Calculated properties

crystal & space group & theory & remark & mixing energy relative to Po and Se in the Pm$\bar{3}$m structure [meV atom⁻¹] \\
\hline
PoSe & P4/mmm & PET-MAD-S 1.6 (machine-learned potential) & doubtful: the cell and its end members may not have kept one structure & -12.17 \\